We ran HSE06 on tetragonal AlCuBaSi2 (#119) (-0.8% uniaxial strain along [001]) and found that its density of states within about 0.2 eV of the Fermi level is 0.149 states/eV per atom, its energy relative to the unstrained cell is 0.346 meV/atom and its uniaxial stress, positive in tension is -0.805 GPa.
When monoclinic Rh3PdBi8 (#12) is calculated with r²SCAN, the formation energy is -0.14 eV per atom.
We ran r²SCAN on WCu2Ni (P4/mmm) and found that its calculated band gap is 0.00 eV.
When monoclinic Al2GaInN3As (#6) is calculated with PET-MAD-S 1.6 (machine-learned potential), the lowest optical phonon at the zone centre (negative if imaginary) is 67.30 cm⁻¹.